First-principles data

- rhombohedral CaPdP2O6 (R3, #146): r²SCAN (remark: doubtful: the cell is unstable against strain in DFT) c11 68.69 GPa, c12 23.12 GPa, c13 2.13 GPa, c33 23.72 GPa, c44 -11.16 GPa
- BiGa2Al3As6 (P3m1): PET-OMat-S (machine-learned potential) c11 98.24 GPa, c12 37.20 GPa, c13 30.22 GPa, c33 111.1 GPa, c44 -125.3 GPa
- rhombohedral CaNaSCl (R3m, #160): rVV10 (remark: doubtful: the cell is unstable against strain in DFT) c11 65.48 GPa, c12 19.14 GPa, c13 12.12 GPa, c33 61.25 GPa, c44 -6.84 GPa
- tetragonal Cu4PtAl5 (P4/mmm, #123): MACE-MPA-0 (machine-learned potential) c11 109.4 GPa, c12 129.0 GPa, c13 117.0 GPa, c33 191.8 GPa, c44 73.36 GPa
- WRuAg2 (I-4m2): GGA-PBEsol (remark: doubtful: the cell is unstable against strain in DFT) c11 224.7 GPa, c12 265.7 GPa, c13 187.9 GPa, c33 344.1 GPa, c44 73.33 GPa
- Pb5HgSe3Te3 (P3m1): PET-MAD-S 1.6 (machine-learned potential) (remark: doubtful: the cell is unstable against strain in DFT) c11 32.09 GPa, c12 62.99 GPa, c13 35.10 GPa, c33 61.95 GPa, c44 -14.52 GPa
- ZnVF6 (R-3m): GGA-PBEsol (remark: doubtful: the cell is unstable against strain in DFT) c11 -324.3 GPa, c12 531.0 GPa, c13 51.18 GPa, c33 79.80 GPa, c44 -70.09 GPa
- tetragonal MnFe2Ni3 (P4/mmm, #123): PET-OMat-S (machine-learned potential) (remark: doubtful: the cell is unstable against strain in DFT) c11 133.3 GPa, c12 194.7 GPa, c13 102.9 GPa, c33 253.8 GPa, c44 87.45 GPa
- tetragonal W2RhAl (I4/mmm, #139): GGA-PBEsol (remark: doubtful: the cell is unstable against strain in DFT) c11 287.5 GPa, c12 352.4 GPa, c13 159.4 GPa, c33 399.5 GPa, c44 123.8 GPa
- tetragonal Ba2Zn2BiSbF2 (P4mm, #99): GGA-PBEsol (remark: doubtful: the cell is unstable against strain in DFT) c11 84.28 GPa, c12 33.36 GPa, c13 33.34 GPa, c33 48.28 GPa, c44 -19.32 GPa
- rhombohedral HfSi3C4 (R3m, #160): PET-OMAD-S (machine-learned potential) (remark: doubtful: the cell is unstable against strain in DFT) c11 363.6 GPa, c12 108.8 GPa, c13 75.84 GPa, c33 430.5 GPa, c44 -21.44 GPa
- rhombohedral InB3N3As (R3m, #160): GGA-PBEsol (remark: doubtful: the cell is unstable against strain in DFT) c11 -93.39 GPa, c12 438.6 GPa, c13 155.3 GPa, c33 248.2 GPa, c44 43.64 GPa